Simulation summary

When the Ru(101̄4) GB with S_Ru at the expanded site is calculated with r2SCAN (VASP, on a learned potential's structure, cutoff ev: 450, mesh ang: 32, semicore: True), the mean segregation energy ΔE_seg per point defect is -1.44 eV and the grain boundary formation energy is 1.03 J/m2.
When a (101̄1) grain boundary of ruthenium whose interstitial holes 1 and 2 are both filled by C is calculated with LDA (VASP, on a learned potential's structure, mesh ang: 32), the mean segregation energy ΔE_seg per point defect is -0.48 eV and the grain boundary formation energy is -0.55 J/m2.
We ran DFT (r2SCAN) on a Σ5(310) grain boundary in copper with sulfur segregated to interstitial site 2 and found that its mean segregation energy ΔE_seg per point defect is -0.97 eV, its grain boundary formation energy is 0.199 J/m2, its GB expansion e_GB is 1.04 angstrom and its area-specific resistance is 0.892 fΩ m².
We ran DFT (r2SCAN) on a Σ11(113) grain boundary in Mo with C in hole 2 and found that its mean segregation energy ΔE_seg per point defect is -2.01 eV, its grain boundary formation energy is 1.06 J/m2, its GB expansion e_GB is 0.404 angstrom and its area-specific resistance is 1.008 fΩ m².
We ran LDA (VASP, on a learned potential's structure, grain ang: 16, mesh ang: 48, relaxed ang: 10) on the Ir Σ19(331) GB with interstitial Si at site 1 and found that its mean segregation energy ΔE_seg per point defect is -1.34 eV and its grain boundary formation energy is 0.28 J/m2.
When the 4-fold supercell of a Σ3(111) cobalt boundary whose tight-site atom is replaced by N is calculated with LDA (VASP), the mean segregation energy ΔE_seg per point defect is 2.13 eV and the grain boundary formation energy is 1.58 J/m2.
We ran r2SCAN (VASP, on a learned potential's structure, cutoff ev: 450, grain ang: 14, mesh ang: 45, relaxed ang: 10, semicore: True) on a Σ11(332) grain boundary in Mo with substitutional O at the loose site and substitutional S at the tight site and found that its mean segregation energy ΔE_seg per point defect is -1.70 eV.
We ran LDA (VASP, on a learned potential's structure, mesh ang: 32) on the Σ11(113) boundary of iridium with H solute in interstice 1 and found that its mean segregation energy ΔE_seg per point defect is -0.43 eV and its grain boundary formation energy is 0.0700 J/m2.
When a Σ5(210) grain boundary in copper with carbon segregated to interstitial site 1 is calculated with r2SCAN (our DFT code, on a learned potential's structure, grain ang: 15, mesh ang: 56), the mean segregation energy ΔE_seg per point defect is -0.78 eV.
We ran HSE06 (our DFT code, on a learned potential's structure, coarse mesh) on Σ9(114) W with O_i at GB site 1 and found that its mean segregation energy ΔE_seg per point defect is -2.34 eV and its grain boundary formation energy is 1.06 J/m2.
When the Rh Σ13(134) GB + F_i (site 2) is calculated with r2SCAN (VASP, on a learned potential's structure, coarse mesh, grain ang: 13, relaxed ang: 9), the mean segregation energy ΔE_seg per point defect is -2.33 eV.
We ran r2SCAN (VASP, on a learned potential's structure, cutoff ev: 450, mesh ang: 32, semicore: True) on a Σ3(112) Rh grain boundary co-doped with S and Cl at interstitial positions 1 and 3 respectively and found that its mean segregation energy ΔE_seg per point defect is -1.28 eV and its grain boundary formation energy is -1.34 J/m2.
We ran DFT (r2SCAN) on the O-doped Mo Σ9(114) grain boundary (interstitial positions 1 and 3 both occupied) and found that its mean segregation energy ΔE_seg per point defect is -2.49 eV, its grain boundary formation energy is -1.66 J/m2 and its GB expansion e_GB is 0.758 angstrom.
We ran DFT (r2SCAN) on the Σ9(114) Mo GB co-doped with S and C at interstitial positions 1 and 3, respectively, and another S replacing the Mo atom with the small local volume and found that its mean segregation energy ΔE_seg per point defect is -2.16 eV, its GB expansion e_GB is 1.57 angstrom and its area-specific resistance is 1.704 fΩ m².
We ran r2SCAN (our DFT code, on a learned potential's structure, grain ang: 15, mesh ang: 32, relaxed ang: 10) on a Σ5(310) grain boundary in Mo with S in hole 1 and S in hole 3 and found that its mean segregation energy ΔE_seg per point defect is -2.42 eV.
When the Rh Σ13(134) GB + O_i (site 2) is calculated with DFT (r2SCAN), the mean segregation energy ΔE_seg per point defect is -1.35 eV and the GB expansion e_GB is 0.535 angstrom.